Computed values

Crystal & Symmetry & System & Functional & Remark & Result \\
\hline
In2Ga3PAs4 & R3m & at 4 GPa & DFT-PBEsol & doubtful: the gap is so narrow that the bands may be inverted & hole mass (harmonic mean over directions) 0.074 m_e \\
ordered In₀.₅Ga₀.₅Te & I222, orthorhombic & - & DFT-PBEsol & doubtful: the gap is so narrow that the bands may be crossed or inverted & computed band gap 0.04 eV \\
Ta2WMoP4 & Pmm2 & - & DFT-PBEsol & - & density of states within about 0.2 eV of the Fermi level 0.433 states/eV per atom \\
TiSiN₂O & Cc, monoclinic & - & MACE-MPA-0 (machine-learned potential) & - & formation energy -1.74 eV/atom \\
Co2Ni3Si10 & Immm & -3% uniaxial strain along [100] & DFT-PBEsol & - & energy relative to the unstrained cell 7.638 meV/atom; uniaxial stress, positive in tension -6.512 GPa \\
Fe2Ni & I4/mmm & - & PW91 & - & volume 11.6 Å³/atom \\
ordered In₀.₅Ga₀.₂₅Al₀.₂₅P & R3m, rhombohedral & - & DFT (r2SCAN) & - & volume 23.0 Å³/atom \\
NbIr₂TiO₈ & Cmmm, orthorhombic & at 4 GPa & SevenNet-l3i5 (machine-learned potential) & - & volume 11.0 Å³/atom \\